## In4AsP3 (P-43m), interstitial Si, an ordered alloy
r2SCAN+rVV10 results
remark: the guest may have taken a host atom's site; this charge state isn't settled
distance between Si and its nearest neighbor P in the +4 charge state: 2.28 Å